## gaseous La(NCO)3⁻, doublet, anion of: tris(isocyanato)lanthanum
ωB97X-D3(BJ) results
La–N distance (center to ligand): 2.390 angstrom
N-La-N bond angle: 114 degrees

## silanol-terminated SiO<sub>2</sub>(101) in the α-cristobalite structure, α<sub>OH</sub> = 4.9 OH/nm² (single silanols only), reaction O-Zr(NMe2)3* + O3 → O-Zr(NMe2)2(NMeCH2-OOOH)* (oxidant's insertion; following O-H* + Zr(NMe2)4 → O-Zr(NMe2)3* + HNMe2; the grafted Zr is bonded to one O and one OH of the surface), 1.63 nm² slab cell
RPBE//r2SCAN+rVV10 results
remark: not checked against measurements; the starting surface has a lower form
best-site reaction energy, separated reactants to product (best of the sites found): -1.81 eV

## o-Hf<sub>0.5</sub>Zr<sub>0.5</sub>O<sub>2</sub> (Pca2₁, polar), -1% biaxially strained (011) film, disorder represented by a single Hf<sub>16</sub>Zr<sub>16</sub>O<sub>64</sub> SQS, concerted polarization flip, polar and spacer layers exchanging roles
r2SCAN+rVV10 results
remark: this method missed its lab check; real films switch at far lower fields
intrinsic E<sub>c</sub> from the steepest slope of the path (forward): 14.2 MV/cm
backward intrinsic coercive field (maximum-slope estimate from the switching path): 14.3 MV/cm

## Pd at an W site in a-Ru<sub>46</sub>W<sub>28</sub>N<sub>26</sub>, unweighted average over sites
DFT (r2SCAN) results
remark: not checked against measurements; a learned potential made the glass; some hops end in hardly any well; only 2 sites gave a value; sites were chosen for an easy hop of the host's atom
vacancy exchange barrier with a neighboring W vacancy: 0.94 eV
vacancy-assisted diffusion activation energy measured from the W self-diffusion value (difference of migration barriers, less the binding to the vacancy): -0.25 eV